Computed values

Task: estimate the r2SCAN result for Ga4Au4Sr3 (Immm, no. 71).
Answer: electrons per atom (filled shells, Au 5d) 9.6, band centre from the Fermi level (filled shells, Au 5d) -5.00 eV, electrons per atom (filled shells, Ga 4s) 1.5, band centre from the Fermi level (filled shells, Ga 4s) -6.21 eV, electrons per atom (filled shells, Ga 4p) 2.5 and band centre from the Fermi level (filled shells, Ga 4p) -2.66 eV

Task: estimate the r2SCAN result for Rh2GdSi2 (I4/mmm, no. 139).
Answer: electrons per atom (filled shells, Si 3p) 2.8 and band centre from the Fermi level (filled shells, Si 3p) -3.99 eV

Task: estimate the r2SCAN result for Zr6GaSn2 (P-62m).
Answer: electrons per atom (filled shells, Sn 5s) 1.3, band centre from the Fermi level (filled shells, Sn 5s) -7.65 eV, electrons per atom (filled shells, Sn 5p) 3.1 and band centre from the Fermi level (filled shells, Sn 5p) -2.39 eV

Q: What does r2SCAN give for PuPbNa2S4 (P2/m, no. 10)?
A: The electrons per atom (filled shells, Pb 6s) is 1.9, the band centre from the valence band top (filled shells, Pb 6s) is -6.42 eV, the electrons per atom (filled shells, Pb 6p) is 1.5, the electrons per atom (filled shells, Pu 6d) is 2.3, the electrons per atom (filled shells, Pu 5f) is 5.1 and the band centre from the valence band top (filled shells, Pu 5f) is -1.58 eV.